Ru₅Si₃ (Pbam), (001) plane strained biaxially by +0.8% by PET-OMat-S (machine-learned potential) -> cell volume per atom 13.3 Å³/atom